Task: estimate the DFT-HSE06 result for a regular As–As bond with an extra H near the interface of As-terminated In0.5Ga0.5As(001) capped by Al2O3 (in In0.5Ga0.5As, 1.2 Å from the lower As-terminated In0.5Ga0.5As(001)/Al2O3 interface (no. 2)) (remark: one site in one model; a lower state of another sort isn't counted; the passivant doesn't stay bonded at the defect; not checked against measurements).
Answer: hydrogen binding energy relative to the interstitial 9.1 Å inside In0.5Ga0.5As, with the Fermi level at the valence band maximum of In0.5Ga0.5As (positive if bound) 1.35 eV, H trapping energy relative to the H interstitial 9.1 Å into In0.5Ga0.5As (positive = bound), E_F at the gap center of In0.5Ga0.5As 1.35 eV and binding energy (bound if positive) versus interstitial H at a depth of 9.1 Å in In0.5Ga0.5As, Fermi energy at the CBM of In0.5Ga0.5As 1.35 eV